Calculated properties

1. (102)-oriented CuPd2Lu5 surface [I4/mcm]: r2SCAN surface energy 1.2 J/m2
2. (213)-oriented In7Li3P8 surface [I-4m2]: r2SCAN+rVV10 surface energy 0.8 J/m2
3. (010)-oriented AlZnPt2 surface [P2_1]: r2SCAN+rVV10 surface energy 1.7 J/m2
4. (01-18)-oriented MoAl3O6 surface [R32]: r2SCAN+U surface energy 1.7 J/m2
5. (11-22)-oriented TiRaO3 surface [P6_3/mmc]: r2SCAN+rVV10 surface energy 1.4 J/m2
6. (130)-oriented Mg3S2O12Se surface [Pnma]: r2SCAN surface energy 0.6 J/m2
7. BaPdIn2 [Cmcm], (112) surface: r2SCAN surface energy 0.7 J/m2
8. (100)-oriented NbTa3Si2 surface [Cmmm]: r2SCAN surface energy 2.8 J/m2